Computed values

r²SCAN predicts that monoclinic BrI2Pd (space group C2, monoclinic) has a density of 5.64 g/cm³, an energy above competing phases of 26 meV/atom and a cohesive energy of 2.24 eV/atom.
r2SCAN+U gives orthorhombic CdCl3FeO (space group Cmcm, orthorhombic) a formation energy of -1.2 eV per atom.
G0W0@r2SCAN gives double perovskite Ba2O6SbY (space group Fm-3m, cubic) a calculated excess of the least direct gap over the band gap by G0W0, before the exciton of 0.00 eV.
r2SCAN+rVV10 predicts that monoclinic SiTe3Y (space group P2_1/c, monoclinic) has a net magnetic moment of 0.0 μB per atom.
r²SCAN gives orthorhombic AuGaGd (space group Imm2, orthorhombic) a density of 11.15 g/cm³, an energy above competing phases of -72 meV/atom, a cohesive energy of 4.30 eV/atom and a states at Fermi level of 0.34 per eV per atom.
r²SCAN predicts that tetragonal B2Co4RuTa2Ti (space group P4/mbm, tetragonal) has a largest atomic moment of 1.08 μB, a magnetisation of 0.38 T, a size of the spin polarisation at Fermi level of 70 % and a lead of parallel spins over the best other order of 6.9 meV per magnetic atom.
r2SCAN+rVV10 gives monoclinic BiBr6CsHg2 (space group Pc, monoclinic) a volume of 34 Å³ per atom.
r2SCAN+rVV10 gives Li3Y2As2P (space group R-3m) a volume of 19 Å³ per atom.
GGA-PBE predicts that orthorhombic CsF5Ge (space group Fmm2, orthorhombic) has a density of 2.06 g/cm³, an energy above competing phases of 12 meV/atom and a cohesive energy of 4.07 eV/atom.
HSE predicts that cubic cesium hexafluorozirconate (space group Fm-3m, cubic) has a calculated least direct gap of 9.40 eV.
r²SCAN predicts that hexagonal BFe4Lu (space group P6/mmm, hexagonal) has a density of 8.89 g/cm³, an energy above competing phases of 34 meV/atom, a cohesive energy of 5.05 eV/atom and a states at Fermi level of 0.36 per eV per atom.
PBEsol+DMFT at 600 K, paramagnetic predicts that BeMnF4 (space group Cmcm) (double counting: following, kelvin: 600) has a gap of the paramagnet by DMFT of 7.8 eV, a paramagnet's largest lasting local moment along one axis by DMFT of 4.9 μB and a largest instantaneous local moment along one axis by DMFT of 4.94 μB.